First-principles data

Task: estimate the r²SCAN result for LaPtGa2Si (I4mm).
Answer: density of states at the Fermi level 0.28 per eV per atom

Q: What does r²SCAN give for Fe<sub>5</sub>Mg (F-43m, #216)?
A: The L* is 79, the color coordinate a* is -1, the color parameter b* is 1 and the CIELAB chroma is 1.